{"formula": "PdRb2F2IBr", "sg": "Pm, no. 6", "xc": "r2SCAN", "remark": "doubtful", "harmonic mean of the directional hole effective masses [m_0]": 1.332}
{"formula": "Al6IrNiRh4", "sg": "I4/mmm, no. 139", "xc": "PBEsol", "average volume per atom [Å³ per atom]": 13.0}
{"formula": "H4SnNCl3", "sg": "R3, no. 146", "case": "at 3 GPa", "xc": "LDA", "theoretical E_gap [eV]": 0.68}
{"formula": "YHBr2", "sg": "P63/mmc", "xc": "LDA", "theoretical E_gap [eV]": 3.33}
{"formula": "CdNi4Sb", "sg": "C2/m, no. 12", "xc": "r2SCAN", "mean Cd-site bond distance (CN = 12) [Å]": 2.709}
{"formula": "beta-HfMo2O8", "sg": "C2/c", "xc": "r2SCAN", "average volume per atom [Å³ per atom]": 12.9}
{"formula": "Hg3Zn4Te7", "sg": "I-4m2", "xc": "PBEsol+D3", "average volume per atom [Å³ per atom]": 30.5}
{"formula": "SnBiSbTe4", "sg": "R3m, no. 160", "xc": "rev-vdW-DF2", "theoretical minimum direct band gap [eV]": 0.207}
{"formula": "MoBi2O6", "sg": "I-42m, no. 121", "xc": "TM", "heat of formation [eV atom⁻¹]": -1.60}
{"formula": "YInSe2", "sg": "R-3m", "xc": "r2SCAN0", "theoretical minimum direct band gap [eV]": 3.116}
{"formula": "Ag2HfAs2", "sg": "P-3m1", "xc": "PBEsol", "average volume per atom [Å³ per atom]": 19.4}
{"formula": "ordered In0.25Al0.75Sb0.25As0.75", "sg": "P3m1, no. 156", "case": "+3% biaxial strain in the (10-10) plane", "xc": "PBEsol", "lowest optical phonon frequency at Γ (imaginary shown as negative) [cm⁻¹]": 39.31}
{"formula": "SnNbBa2O6", "sg": "Fm-3m, no. 225", "xc": "PBEsol", "heat of formation [eV atom⁻¹]": -2.57}
{"formula": "PtNi5Sn2", "sg": "I4/mmm", "xc": "HSE06", "theoretical E_gap [eV]": 0.00}
{"formula": "ordered Zn0.25Cd0.75ZrBi", "sg": "I4mm, no. 107", "xc": "LDA", "near-Fermi-level density of states (DOS, window half-width ≈ 0.4 eV) [states/eV per atom]": 0.489}
{"formula": "CdCaCs2P2", "sg": "P-4m2, no. 115", "xc": "N12", "remark": "doubtful", "harmonic mean of the directional hole effective masses [m_0]": 1.004}
{"formula": "Ga4BSb5", "sg": "Imm2, no. 44", "xc": "BLYP", "average volume per atom [Å³ per atom]": 29.7}
{"formula": "titanium dioxide(B)", "sg": "C2/m, no. 12", "case": "+0.5% uniaxial strain along [001]", "xc": "r2SCAN", "distance from oxygen to the furthest atom in its first coordination sphere [Å]": 2.141, "⟨ε_⊥⟩ [%]": -0.160}
{"formula": "MgZnCdSe2Te", "sg": "Cm", "xc": "PET-OMAD-S (machine-learned potential)", "average volume per atom [Å³ per atom]": 27.5}
{"formula": "Al2BaSiSe6", "sg": "P1, no. 1", "xc": "SOGGA11", "conduction-band effective mass [m_0]": 0.46}
{"formula": "W4MoC5", "sg": "Amm2", "xc": "vdW-DF2", "theoretical E_gap [eV]": 0.00}
{"formula": "MnCu4Se4", "sg": "I-42m, no. 121", "xc": "N12", "heat of formation [eV atom⁻¹]": -0.19}
{"formula": "ordered In0.25Ga0.25Al0.5Sb", "sg": "Amm2, no. 38", "xc": "HSE06", "theoretical minimum direct band gap [eV]": 0.831}
{"formula": "InZnIrZr", "sg": "F-43m, no. 216", "xc": "HSE06", "compression modulus [GPa]": 157}